{"compound": "orthorhombic KAgI₂", "space_group": "Cmc2₁", "method": "PBEsol", "net moment [μB/atom]": 0.00}
{"compound": "tetragonal BaLa₂S₄", "space_group": "I-42d", "method": "r2SCAN", "net moment [μB/atom]": 0.00}
{"compound": "trigonal Li₂NbN₂", "space_group": "P-3m1", "method": "r2SCAN", "net moment [μB/atom]": 0.00}
{"compound": "Cu2ZrCl6", "space_group": "R-3", "method": "r2SCAN+D4", "net moment [μB/atom]": 0.00}
{"compound": "orthorhombic KLiCoH₅", "space_group": "Amm2", "method": "r2SCAN", "net moment [μB/atom]": 0.00}
{"compound": "YPdIn2", "space_group": "Cmcm", "method": "r2SCAN", "net moment [μB/atom]": 0.00}
{"compound": "beta-ThCl₄", "method": "r2SCAN", "net moment [μB/atom]": 0.00}
{"compound": "orthorhombic ZrSn₂", "space_group": "Fddd", "method": "r2SCAN", "net moment [μB/atom]": 0.00}
{"compound": "tetragonal LaAgSb₂", "space_group": "I4/mmm", "method": "r2SCAN+rVV10", "net moment [μB/atom]": 0.00}
{"compound": "orthorhombic NbWB₂", "space_group": "Amm2", "method": "r2SCAN", "net moment [μB/atom]": 0.00}
{"compound": "hexagonal KHgAs", "space_group": "P6₃/mmc", "method": "r2SCAN+rVV10", "net moment [μB/atom]": 0.00}
{"compound": "monoclinic CsCaAuHg₃", "space_group": "P2₁/m", "method": "r2SCAN", "net moment [μB/atom]": 0.00}